Simulation summary

I4/mmm Cs2HgO2(001) on F-43m CdS(110) | r²SCAN+rVV10 | work of separation 0.19 J m⁻² | d_min (film–substrate) 3.64 Å | dipole potential step across the interface -1.68 eV
F-43m CdS(110) on F-43m CdTe(110) | r²SCAN+rVV10 with HSE06 band edges | valence band offset (CdS relative to CdTe) -0.72 eV | conduction band offset (CdS relative to CdTe) 0.10 eV [expt.: the interface of CdTe with CdS: valence band offset = 0.94 eV (in size), conduction band offset = 0.03 eV (CdTe's edge is the higher, approximate, actual solar-cell interface)]
1L α-In₂Se₃ (tetrahedral In down) contacted by Ag(100) | r²SCAN+rVV10 with HSE06 band edges (remark: this method failed a lab check: a barrier's change between two contacts, against spectra) | electron injection barrier 0.098 eV | hole injection barrier 1.44 eV
interstitial Cu at the Si₀.₇₅Ge₀.₂₅/Si(001) interface, 1.69×10¹⁴ per cm² | r²SCAN (remark: the alloy is an ordered stand-in) | ΔE_seg (bulk Si → interface) -0.03 eV | energy of segregation to the interface from within Si₀.₇₅Ge₀.₂₅ -0.08 eV | solute partitioning energy from silicon into Si₀.₇₅Ge₀.₂₅ 0.06 eV